DFT results

According to harmonic transition-state theory on rev-vdW-DF2, the reaction Mo(N(CH3)2)2* + H* → Mo(N(CH3)2)* + HN(CH3)2* on Si-terminated Mo3Si(110) (remark: this method missed its lab check on barriers; the saddle is only one stage's, and another may be higher; DFT didn't follow the whole path) has a log10 of the forward rate constant in s⁻¹ (200 °C, per site at unit coverages) of 3.1, a log10 of the forward rate constant in s⁻¹ (300 °C, per site at unit coverages) of 5.2, a log10 of the forward rate constant in s⁻¹ (400 °C, per site at unit coverages) of 6.7 and a log10 of the backward rate constant in s⁻¹ (300 °C, per site at unit coverages) of 7.0. At the ωB97X-D3(BJ) level, the transition state of the gas-phase reaction Ru(cyclo[CHCHCHCHN])(EtCp) + Si(NH2)4 → Ru(EtCp)(NH2) + Si(NH2)3(cyclo[NCHCHCHCH]) (singlet path, step 2 of 2; second reactant: a molecular model of an amino group; surface modeled: silicon nitride) shows a magnitude of the imaginary frequency of 76 cm-1 and a total Hirshfeld charge on the first reactant's atoms of -0.04 e.